LAK gives intermetallic VMnIn [No. 107] a computed energy band gap of 0.00 eV. PBEsol gives KCuS [P-6m2] a computed energy band gap of 0.43 eV. HSEsol predicts that NbSi₂C₃ [No. 156] has a computed energy band gap of 0.00 eV. HSE06 gives the magnesium tantalum oxide Mg₂Ta₂O₇ [No. 12] a computed energy band gap of 5.66 eV. HSE06 predicts that cubic CaSiO₃ perovskite (ε_[001] = +2%, uniaxial) has a computed energy band gap of 5.71 eV. HSE06 predicts that ordered PbSe₀.₂Te₀.₈ [No. 160] has a computed energy band gap of 0.98 eV. LDA predicts that the hafnium molybdenum vanadium nitride HfMoVN₃ [No. 44] has a computed energy band gap of 0.00 eV. LDA predicts that RbPbSbCl6 [P312] (at 1.5 GPa) has a computed energy band gap of 2.73 eV.